Simulation summary

According to r2SCAN+rVV10, MgCN₂ (112̄0) (P6₃/mmc) (4.9 Å thin film) has an ionization energy of 5.10 eV.
At the HSE12s level, a sheet of CdBr2 (P63mc) (2 layers) shows an ionization energy of 8.21 eV.
At the rev-vdW-DF2 level, a 2D slab of SnO₂ (P3̄m1) (3-layer-thick film) shows an ionization energy of 8.45 eV. In the lab, SnO2 (P42/mnm) shows an ionisation energy of 8.6 eV.
According to PBEsol, the (110) surface of K2GeF6 (Fm-3m) (11.6 Å film) has an ionization energy of 8.62 eV.
According to BEEF-vdW, KNaPdSe₂ (110) (Cmc2₁) (14.3 Å thin film) has an ionization energy of 3.95 eV.
According to PBEsol, a thin film exposing the (001) face of IrBiO₄ (thickness t ≈ 7 Å (ordered-cell indices), As substitution at the outermost Bi sites) has an ionization energy of 5.83 eV.
According to r2SCAN, Mg₂CdZnS₄ (010) (Cm) (4.0 Å thin film) has an ionization energy of 6.73 eV.
According to PBEsol, the point defect F_O in a sheet of H₂P₂ZrO₆ (substituted fraction x = 1/18) (remark: doubtful) has an ionization energy of 1.72 eV.
According to WC, the (001) surface of Pb5SSe2Te2 (Immm) (11.0 Å film) has an ionization energy of 4.08 eV.
According to r2SCAN+D3(BJ)-ATM, BiPO₄ (100) (Cmcm) (7.0 Å thin film) has an ionization energy of 6.41 eV.
According to HSE12+SOC, a thin film exposing the (110) face of ZrAuGa (approximately 13 Å thick) has an ionization energy of 4.10 eV.
At the r2SCAN level, In₂Ga₃P₄As (010) (Cm) (8.0 Å thin film) shows an ionization energy of 5.42 eV.
According to PBEsol, InGa₄AsSb₄ (010) (Cm) (4.3 Å thin film) has an ionization energy of 4.89 eV.
According to r2SCAN, MgSbSe₂I (010) (C2/m) (6.1 Å thin film) has an ionization energy of 5.30 eV.
At the LDA level, Mg₂HgSe₃ (010) (Cc) (12.7 Å thin film) shows an ionization energy of 6.09 eV.
At the HSE06 level, the (010) surface of SrW2O6 (C2/m) (13.2 Å film) shows an ionization energy of 6.73 eV.